Calculated properties

Within DFT (PBE), CsCdBr3 in P63/mmc is found to have an electron effective mass of 0.32 m0.
Within DFT (PBEsol), Cs2CdPbBr6 in Fm-3m is found to have an electron effective mass of 0.26 m0.
Within DFT (PBE), zinc tantalum oxide (Zn2Ta2O7) in Fd-3m, no. 227 is found to have an electron effective mass of 0.28 m0.
indium aluminum oxide (InAlO3) in P63/mmc, no. 194 was studied in DFT (PBEsol), where its electron effective mass equals 0.27 m0.
Within r2SCAN meta-GGA, ordered Ta1.5Nb0.5O5 in Amm2, no. 38 is found to have an electron effective mass of 0.91 m0.
Within DFT (PBEsol), potassium platinum palladium carbide (K4PtPdC4) in P-3m1, no. 164 is found to have an electron effective mass of 0.31 m0.
ordered W0.5Mo0.5SeTe in P3m1, no. 156 was studied in DFT-LDA, where its electron effective mass equals 0.46 m0.
ordered Na0.5Li0.5Ta0.5Nb0.5O3 in C2, no. 5 was studied in GLLB-SC (remark: doubtful), where its electron effective mass equals 4.93 m0.
Within DFT (PBEsol), ordered Hg0.2Zn0.8S0.6Se0.4 in R3m, no. 160 is found to have an electron effective mass of 0.10 m0.
Within DFT (PBEsol), Nb2O5 (niobium pentoxide) in Pbam, no. 55 (+0.5% uniaxial strain along [010]) is found to have an electron effective mass of 0.73 m0. Experiment gives unstrained Nb2O5 (phase not stated) an electron mass of 3 m_e (density-of-states).
Within r2SCAN meta-GGA, In2GaYN4 in Pm is found to have an electron effective mass of 0.14 m0.
Li2TaNbO6 in R-3 was studied in DFT (PBE), where its electron effective mass equals 0.62 m0.
Within DFT (PBE), SiO2 in P6422 (+3% uniaxial strain along [1-100]) is found to have an electron effective mass of 0.52 m0. When SiO2 (amorphous) is measured, the electron mass is 0.5 m_e (film, tunnelling effective mass, thermally grown thin oxide, Fowler-Nordheim tunnelling).
ordered Sn0.5Si0.5O2 in Pc, no. 7 was studied in TPSS, where its electron effective mass equals 0.64 m0.
YNbO4 (yttrium niobate) in P-4m2, no. 115 was studied in DFT (PBEsol) (remark: doubtful), where its electron effective mass equals 0.60 m0.
Within DFT-LDA, ringwoodite (magnesium orthosilicate) (-2.4% uniaxial strain along [110], other dimensions held) is found to have an electron effective mass of 0.41 m0.
moschelite (mercurous iodide) in I4/mmm, no. 139 was studied in LDA (VWN), where its electron effective mass equals 0.19 m0.
Mg2Zn3O5 in Imm2 (+1% biaxial strain in the (001) plane) was studied in DFT (PBEsol), where its electron effective mass equals 0.24 m0.
Within r2SCAN meta-GGA, Na2GeO3 (sodium germanate) in Cmc21, no. 36 is found to have an electron effective mass of 0.43 m0.
Within GFN1-xTB (tight binding), ordered W0.75Mo0.25Se2 in P-6m2, no. 187 (remark: doubtful) is found to have an electron effective mass of 0.92 m0.
Within DFT-LDA, ordered SnS1.75Se0.25 in R3m, no. 160 (-2.4% biaxial strain in the (10-10) plane) is found to have an electron effective mass of 0.36 m0.
scandium indium gallium oxide (ScInGa2O6) in R3, no. 146 (-1.5% biaxial strain in the (0001) plane) was studied in DFT (PBE), where its electron effective mass equals 0.31 m0.
Rb2Ag2SiGeO6 in C2 was studied in PBE+D3(BJ), where its electron effective mass equals 0.41 m0.
TiSiO4 (titanium orthosilicate) in P63mc, no. 186 was studied in rSCAN, where its electron effective mass equals 3.11 m0.